| Crystal | Symmetry | Case | Functional | Calculated smallest direct gap [eV] |
|---|---|---|---|---|
| Zn<sub>3</sub>Cd<sub>3</sub>SeTe<sub>5</sub> | #156 | at 1.5 GPa | TASK | 1.491 |